DFT results

compound	space group	system	functional	result
Al1 Ni12 Si3	P4/mmm	-	r²SCAN	unit-cell parameter a 3.478 Å; lattice constant c 13.92 Å; ρ_calc 8.040 g/cm^3; nearest-neighbor distance averaged over all atoms 2.435 Å
CH3F2NOS	P-1	at 0.5 GPa	rev-vdW-DF2	theoretical bandgap energy 5.20 eV